{"formula": "monoclinic cadmium zinc mercury oxide (Cd3ZnHg2O6)", "sg": "C2/m, monoclinic", "xc": "TPSS", "remark": "doubtful: it includes the strain energy of another functional's geometry", "mixing energy relative to CdHgO2 and CdZnO2 in the R-3m structure [meV per atom]": 54.53}